At the HISS level, P_In point defect close to the Al2O3/InP(001) interface, In-terminated on the InP side (0.9 Å into the InP from interface 1, the upper cation-terminated (001) face of InP against Al2O3, at a site bonded to 2 O + 2 P, Fermi level at the VBM of InP, against black P and tetragonal In) (remark: one site in one model; a hybrid's energy for a metal is a doubtful reference; not checked against measurements) shows a formation energy (charge +2) of -1.74 eV. According to HSE06-D3(BJ)//r2SCAN+rVV10, the reaction O-H* + O-Zr(NMe2)3* → (O)2Zr(NMe2)2* + HNMe2 (later ligand exchange; following O-H* + Zr(NMe2)4 → O-Zr(NMe2)3* + HNMe2; the grafted Zr is bonded to one O and one OH of the surface) on α-cristobalite SiO2(101) slab with 4.9 single Si–OH groups per square nanometer of surface (slab area 1.63 nm² per cell) (remark: r2SCAN+rVV10 missed its lab check on barriers; the starting surface has a lower form) has an activation barrier of 0.04 eV, a reverse barrier (from the adsorbed products) of 1.13 eV and an overall barrier (largest rise from any state to a later one, desorption included) of 0.83 eV. According to r2SCAN, layered hexagonal Zn0.67Mg0.33O, held flat, with Hf substituted on 4.17% of cation sites and 4.17% of cation sites left vacant for charge compensation (no applied stress, one SQS realization with cell contents Zn28Mg16Hf2O48) (remark: not checked against measurements) has an energy relative to the wurtzite phase of 19.8 meV per formula unit. According to B3LYP-D4/C-PCM with no outer waters, aqueous [WO3(C9H6NO)(OH)]²⁻ (distorted octahedral, singlet, ligand bound by 1 phenolic O and 1 ring N; ligand, in any protonation state: 8-hydroxyquinolinate) has a highest harmonic wavenumber of 3823 cm-1. At the HSE06 level, a titanium dopant on a hafnium site paired with the lithium interstitial (Ti_Hf–Li_i) in monoclinic hafnium dioxide (charge 0, spin 1/2, about C1 symmetry, nucleus: Hf with 7 O at 2.06 to 2.26 Å, 3.39 Å from the atom with the most spin) (remark: hardly checked against measurements for such a metal; the isotropic part lacks core polarization) shows a principal ¹⁷⁷Hf hyperfine value (smallest in size) of 5.24 MHz, a principal ¹⁷⁷Hf hyperfine value (middle in size) of 5.55 MHz and a principal ¹⁷⁷Hf hyperfine value (largest in size) of 6.06 MHz. According to r2SCAN on HSE06 geometries, sulfur on a lattice site paired with silicon on a lattice site (S_C–Si_C) in cubic diamond (carbon) (charge -1, spin 1/2, about Cs symmetry, nucleus: C with 3 C at 1.50 Å and 1 S at 1.97 Å, with the most spin) (remark: in a test radical the isotropic part was over 25% off the all-electron value) has an isotropic ¹³C hyperfine coupling a of 219 MHz and an axial ¹³C hyperfine coupling b (A∥ = a + 2b) of 40.6 MHz. According to r2SCAN+rVV10, the reaction O-InMe2* + N2O → O-InMe(OMe)* + N2 (oxidant's insertion; following O-H* + InMe3 → O-InMe2* + CH4; the grafted In is bonded to one O and one OH of the surface) on hydroxylated bixbyite In2O3(111) at a bridging-OH density of 3.4 nm⁻² (slab area 1.78 nm² per cell) has a Hirshfeld charge of the reacting C atom (at the transition state) of -0.16 e, a Hirshfeld charge of the reacting N atom (at the transition state) of 0.10 e, a Hirshfeld charge of the reacting O atom (at the transition state) of -0.17 e, a highest occupied level of the slab (after the step, with any gaseous product gone, relative to vacuum) of -5.94 eV and a lowest unoccupied level of the slab (after the step, with any gaseous product gone, relative to vacuum) of -4.23 eV. At the level of a mean-field microkinetic model on rev-vdW-DF2 (worse than guessing on published processes), thermal ALD of MoSi2 on Si-terminated hexagonal MoSi2(10-11) from Mo(N(CH3)2)4, then SiH3N(CH3)2 (doses: 10 Pa for 2 s then 100 Pa for 10 s, with 5 s purges) (remark: this model missed its lab check; growth from the precursor alone may be false; the model has no sink for the precursor's carbon, so any that stays limits growth; saturation is unsure, as dense layers rebuild the surface; unlimited, CVD-like growth from an endless supply of gas, off the film's composition, with solid MoC favoured; the cycles swing, perhaps falsely, and their mean is taken) shows a net Mo growth per cycle (300 °C) of 500 atoms/nm² and a net Si growth per cycle (300 °C) of 3.3 atoms/nm². According to rev-vdW-DF2//r2SCAN+rVV10, the reaction Te(C2H5)2(g) → TeC2H5* + C2H5* (dissociative adsorption; TeC2H5 goes to the Sb atom and C2H5 to the Ga atom) at two bonded surface atoms (bare Ga and bare Sb) on GaSb(110) clean surface (periodic surface cell, 1.58 nm²) (remark: r2SCAN+rVV10 missed its lab check on barriers) has an activation barrier (from the adsorbed state) of 1.50 eV, a transition-state energy (relative to the separated reactants) of 0.30 eV and a reverse barrier of 0.86 eV. At the LDA level, a bilayer of H-WSTe (Te-W-S from the bottom) on H-WSTe (S-W-Te from the bottom) in AbA BaB stacking (stacking written from the bottom layer up, anion sites capitalized) (remark: not checked against measurements) shows a valence band maximum relative to the vacuum above of -5.938 eV and a conduction band minimum relative to the vacuum above of -4.887 eV. According to HISS, a beryllium dopant on a gallium site paired with a vacant arsenic site (Be_Ga–Va_As) in zinc blende gallium monoarsenide (spin state with total moment 0 μB for defect charge 0 and 1 μB for defect charge -1, metastable form of the defect at charge 0) (remark: one charge is never the lowest (negative U)) has a mass-weighted displacement ΔQ between the charge states (0/-1) of 4.96 amu^½ Å and a largest displacement of an atom between the charge states (0/-1) of 0.55 Å. According to r2SCAN on HSE06 geometries, a cadmium dopant on a gallium site paired with a manganese dopant on a gallium site (Cd_Ga–Mn_Ga) in α-gallium mononitride (charge -1, spin 2, about Cs symmetry, nucleus: Ga with 4 N at 1.92 to 1.96 Å, 3.2 Å from the atom with the most spin, mean of 2 alike) (remark: the isotropic part lacks core polarization; in a test radical the isotropic part was over 25% off the all-electron value) has an isotropic ⁶⁹Ga hyperfine coupling a of 15.7 MHz and an axial ⁶⁹Ga hyperfine coupling b (A∥ = a + 2b) of 0.95 MHz. According to ωB97M-V/SMD//B3LYP-D4, the first-formed intermediate in the aqueous reaction of H3PO4 with the SiCN model cluster SiF3-N(CH3)2 that cleaves the silicon–nitrogen bond (3 further explicit waters, etchant at 1 mol/L, associative path; at this point: adduct) has a Si-N Wiberg bond order (bond to the leaving group) of 0.46, an intrinsic atomic orbital charge on the central Si of 2.01 e, an intrinsic atomic orbital charge on the leaving N of -0.49 e and a Si-O Wiberg bond order (new bond) of 0.65. At the one-shot HSE06 on r2SCAN+rVV10 orbitals and geometries level, a vacuum-separated ZrO2 (010) slab containing 6 cation planes and constructed from the non-centrosymmetric orthorhombic structure (space group Pca2_1) (polar c axis, 1 NH substituting for O per face in a 27 Å² surface cell) (remark: not checked against measurements; the bare film is only metastable) shows an energy change from the bare film (per O replaced by NH, taking up NH3 and giving off H2O, negative if favorable) of 1.174 eV. According to optB86b-vdW, parallel two-layer GaS with the top layer sliding from BccB to CaaC over an AbbA bottom layer (4 GPa pressure applied perpendicular to the layers, first letter is the lowest site, anion sites in capitals) (remark: the same calculation in r2SCAN+rVV10 missed its lab check) has a width of a shear domain wall (Frenkel-Kontorova model) of 2.39 nm. According to r2SCAN+rVV10, wz-ZnS with a cation-site Cd concentration of 50% (no applied stress, one SQS realization with cell contents Zn24Cd24S48) has a volume per cation site of 44.04 Å³, a c/a ratio of 1.634 and a mean internal parameter u of 0.3753.